Simulation summary

YPt5Al2 (space group I4/mmm), (100) surface, 8.1 Å film; DFT-HSE06; calculated band gap: 0.0 eV